compound & space group & system & method & remark & result \\
\hline
the Σ31 (651)[-111] symmetric tilt grain boundary in diamond-cubic Si & - & - & HSE06 & from thin grains and few k-points, so it can be tenths of an eV off; may depend on the cell's size & calculated band gap 1.40 eV; highest occupied level relative to the bulk valence band maximum -0.03 eV; lowest empty level relative to the bulk conduction band minimum 0.23 eV \\
InP & F$\bar{4}$3m & ordered alloy with Ga on 1 of 4 In sites, neutral In3GaP4 cell of symmetry P-43m, in tension along [111], other stresses relaxed & HSE06 on r²SCAN geometries & on a coarse k-mesh that may miss the band edges & band gap (from the highest filled to the lowest empty level, so zero if the guest adds carriers, at r2SCAN's highest stress) 0.43 eV \\
hexagonal ZnO & P6$_3$mc & wurtzite structure, in shear on (0001) along [2-1-10], other stresses relaxed & r2SCAN & on a k-mesh that may miss the band edges & calculated band gap (at 17.5% shear strain) 1.08 eV; calculated band gap (at 21% shear strain) 1.07 eV; calculated band gap (at 24.5% shear strain) 1.08 eV; calculated band gap (at 26.7% shear strain) 1.09 eV; calculated band gap (at 28% shear strain) 1.10 eV; calculated band gap (at 29.8% shear strain) 1.12 eV \\
the Σ3 (55-1)/(117)[1-10] asymmetric tilt grain boundary in diamond-cubic C & - & - & HSE06 & from thin grains and few k-points, so it can be tenths of an eV off; the two grains' band edges are offset, which narrows the gap; the boundary was relaxed in a higher electronic state & calculated band gap 2.61 eV; highest occupied level relative to the bulk valence band maximum 0.00 eV; lowest empty level relative to the bulk conduction band minimum -2.56 eV \\
AlN & P63mc & ordered alloy with Mn on 1 of 8 Al sites, wurtzite structure, neutral Al7MnN8 cell of symmetry P3m1, in tension along [0001], other stresses relaxed & HSE06 on r²SCAN geometries & on a coarse k-mesh that may miss the band edges & band gap (from the highest filled to the lowest empty level, so zero if the guest adds carriers, at r2SCAN's highest stress) 0.00 eV \\
hexagonal GaN & P6$_3$mc & wurtzite structure, under a constant hydrostatic pressure of 4 GPa, in tension along [2-1-10], other stresses relaxed, stress and strain counted from the hydrostatic state & r2SCAN & on a k-mesh that may miss the band edges & calculated band gap (at 12.5% tensile strain) 1.72 eV; calculated band gap (at 15% tensile strain) 1.60 eV; calculated band gap (at 17.5% tensile strain) 1.48 eV; calculated band gap (at 20% tensile strain) 1.38 eV; calculated band gap (at 22.5% tensile strain) 1.30 eV; calculated band gap (at 23.8% tensile strain) 1.27 eV \\
free-standing monolayer arsenene (buckled honeycomb) & - & - & dielectric-dependent range-separated hybrid r²SCAN & - & calculated band gap 3.08 eV \\
MgO & Fm-3m & cleavage on the (100) plane, cut between atomic planes 2.10 Å apart, with Mg and O outermost on both sides & r2SCAN & on a k-mesh that may miss the band edges & calculated band gap (at a rigid opening of 1.05 Å) 4.41 eV; calculated band gap (at a rigid opening of 1.4 Å) 4.03 eV; calculated band gap (at a rigid opening of 1.9 Å) 3.67 eV; calculated band gap (at a rigid opening of 2.6 Å) 3.45 eV; calculated band gap (at a rigid opening of 3.6 Å) 3.43 eV \\
rhombohedral LiTaO$_3$ & R3c & LiNbO3-type structure, in tension along [0001], other stresses relaxed & r2SCAN & past the first instability in r2SCAN; on a coarse k-mesh that may miss the band edges & band gap (at r2SCAN's highest stress) 4.40 eV \\
InSb & F-43m & in tension along [100], other stresses relaxed & r2SCAN & on a coarse k-mesh that may miss the band edges & band gap (at r2SCAN's highest stress) 0.00 eV \\
hexagonal SiC & P6$_3$mc & 4H polytype, in hydrostatic tension & HSE06 on r²SCAN geometries & on a coarse k-mesh that may miss the band edges & band gap (at r2SCAN's highest stress) 2.13 eV \\
Ge & Fd-3m & ordered alloy with Si on 1 of 2 Ge sites, neutral GeSi cell of symmetry F-43m, in shear on (111) along [11-2], other stresses relaxed & HSE06 on r²SCAN geometries & on a coarse k-mesh that may miss the band edges & band gap (from the highest filled to the lowest empty level, so zero if the guest adds carriers, at r2SCAN's highest stress) 0.00 eV \\